{"formula": "LuSmIn2", "sg": "Fm-3m", "xc": "PBE", "remark": "not the ground state", "density of states within about 0.2 eV of the Fermi level [states/eV per atom]": 2.405, "mean Fermi velocity [10⁵ m/s]": 1.321, "spin polarisation near the Fermi level [%]": 75.17, "largest spin moment on one atom [μB]": 5.700}
{"formula": "triclinic MgH2MoO5", "sg": "P-1", "xc": "LAK", "calculated band gap [eV]": 4.48}
{"formula": "ZrTi3O8", "sg": "P-4m2", "case": "at 8 GPa", "xc": "PBE", "electron effective mass [m_e]": 0.64}
{"formula": "tetragonal SnMgO2", "sg": "P4mm", "xc": "LDA", "remark": "doubtful: the cell is unstable against strain in DFT", "elastic constant C11 [GPa]": 103.8, "elastic constant C12 [GPa]": 84.63, "elastic constant C13 [GPa]": 11.74, "elastic constant C33 [GPa]": 19.46, "elastic constant C44 [GPa]": -5.92}